With HISS, we obtain for HfCo$_2$Si$_2$ (space group I4/mmm) (+3.6% shear strain between [100] and [001]) a theoretical energy gap of 0.00 eV. With HSE06+D3, we obtain for ZrS3 (space group P21/m) (-2% uniaxial strain along [100]) a theoretical energy gap of 1.95 eV. As measured, unstrained ZrS3 (ZrSe3 type, P21/m) has an optical gap of 2.08 eV (single crystal, indirect exciton gap, E perpendicular to b, optical absorption). With PBEsol+SOC, we obtain for Al$_6$MoZr (space group P4/mmm) a theoretical energy gap of 0.00 eV. With HSEsol, we obtain for Al$_3$Ga$_2$InSb$_6$ (space group P3m1) a theoretical energy gap of 0.79 eV. Calculations on AlGa$_2$P$_2$As (space group Cm) with r2SCAN+D4 yield a theoretical energy gap of 1.71 eV. Calculations on PtHf$_3$Se$_8$ (space group P$\bar{3}$m1) with HSEsol+SOC yield a theoretical energy gap of 0.66 eV. Calculations on NiPt$_2$Mg (space group Cmmm) (+4.5% shear strain between [010] and [100]) with mBEEF yield a theoretical energy gap of 0.00 eV. Calculations on HfSSe (space group C2/m) (on the lattice of PtSSe) with r2SCAN+rVV10 (remark: doubtful: the gap is so narrow that the bands may be crossed or inverted) yield a theoretical energy gap of 0.06 eV.